HSE06 gives NaC10NF14 (P-1, triclinic) a theoretical least direct gap of 5.12 eV and a theoretical band gap with spin-orbit coupling of 5.11 eV.

HSE06 predicts that Ca2TiO4 (calcium titanium oxide) (Fddd, orthorhombic) has a theoretical least direct gap of 5.35 eV and a theoretical band gap with spin-orbit coupling of 5.26 eV.